[PBEsol+D4] K2CaH3F (space group Immm), +1% biaxial strain in the (001) plane, other dimensions held: theoretical direct gap Eg,dir = 3.187 eV
[QSGW] Be₄SeO₇ (space group No. 216): theoretical direct gap Eg,dir = 3.850 eV
[mTASK] Li₂GeSe₂Te (space group No. 44), +3% biaxial (001) strain at constant perpendicular cell length: theoretical direct gap Eg,dir = 1.991 eV
[HSE06] 2H-CuYO₂ (space group No. 194), under biaxial strain of +0.8% in the (101̄0) plane: theoretical direct gap Eg,dir = 4.117 eV